Formula	Method	Remark	Thermochemical threshold at 0 K [eV]
the gas-phase dissociative ionization e⁻ + Ta(NtBu)(NMe2)2 → Ta(NMe2)2 + NtBu⁺ (rearranged) + 2 e⁻	r²SCAN-D4//ωB97X-D3(BJ)	not checked against measurements	11.90
gas-phase dissociative electron attachment e⁻ + SnCl4(OMe2) → SnCl3(OMe2) + Cl⁻	PBE0-D3(BJ)//ωB97X-D3(BJ)	not checked against measurements	-0.16
gas-phase dissociative ionization e⁻ + MgMe(NH2) → MgMe⁺ + NH2 + 2 e⁻	B2GP-PLYP-D3(BJ)//ωB97X-D3(BJ)	not checked against measurements	10.16
e + Mo(C2H4)(CO)5 → C2H4 + Mo(CO)5+ + 2e (dissociative ionization, gas phase)	ωB97M-V//ωB97X-D3(BJ)	not checked against measurements; far from the other functionals	9.04